Ta$_4$BC [P4/mcc] | r²SCAN | density of states within about 0.4 eV of the Fermi energy 0.415 states/eV per atom
ordered Sn$_{0.25}$Ge$_{0.25}$Si$_{0.5}$O$_2$ [C2] | rigid-ion Morse (force field) | cell volume per atom 16.8 Å3/atom
IrCu$_6$Al [R$\bar{3}$m], Cd$_{Al}$, site fraction 1/4 | SevenNet-0 (machine-learned potential) | substitution energy E$_{sub}$ 0.85 eV
ZnGeHfSnO$_6$ [R3] | PBEsol | directionally averaged hole effective mass (harmonic mean) 2.426 m0 | highest zone-center phonon frequency of the computed cell 734.1 cm⁻¹
ordered Hf$_{0.75}$Zr$_{0.25}$O$_2$ [I$\bar{4}$2m], neutral V$_{Hf}$ (site 1 of 2), 24-atom supercell, referenced to the pure elements | LDA (remark: doubtful: it includes the strain energy of another functional's geometry) | formation enthalpy 13.95 eV
ordered Hg$_{0.75}$Mg$_{0.125}$Zn$_{0.125}$S$_{0.75}$Se$_{0.25}$ [Cm] | PBEsol | energy relative to the composition-weighted average of Hg$_3$ZnS$_3$Se and Hg$_3$MgS$_3$Se in their Pm forms 0.552 meV/atom
HfSn$_2$S$_5$Se [Cm], ultrathin sheet, 1 ML | PBE+D3(BJ) | formation energy per atom -0.75 eV/atom
ordered PtSe$_{0.25}$S$_{1.75}$, ultrathin sheet | r²SCAN (remark: doubtful) | IP 6.60 eV
(10$\bar{1}$0)-oriented 2H-germanium surface, H-capped slab of thickness 10.4 Å | PBEsol | E$_{surf}$ with the bulk solid and H$_2$ molecules as reference states 0.332 J m-2
(110)-oriented ordered Hf$_{0.25}$Ti$_{0.75}$ surface [P4/mmm], film thickness 6.4 Å | PBE | surface energy per unit area 1.57 J m-2
PdNiSi$_2$ [Pmn2$_1$] | r²SCAN | formation energy per atom -0.44 eV/atom
(11$\bar{2}$0)-oriented LiFeSSe surface [P3m1], film thickness 3.5 Å | r²SCAN (remark: doubtful) | vacuum work function 4.89 eV
alpha-quartz germanium dioxide [P3$_2$21] | HSE06@PBE | computed smallest valence-to-conduction band gap at the same k-point 4.941 eV [experiment: band gap = 6.6 eV (hexagonal, quartz type)]
(11$\bar{2}$0)-oriented Al$_2$CS surface [R3m], film thickness 6.9 Å | PBE | CBM depth below vacuum 3.71 eV
HfMoCN [P3m1], neutral V$_{C}$, 36-site supercell | PBE | density of states within about 0.4 eV of the Fermi energy 0.401 states/eV per atom
AlSb [P3m1], Ge substituting for Al, 1 in 18 | LDA (remark: doubtful) | M$_{tot}$ per cell 0.000 Bohr magnetons | largest local spin magnetic moment μ$_{spin}$ 0.000 Bohr magnetons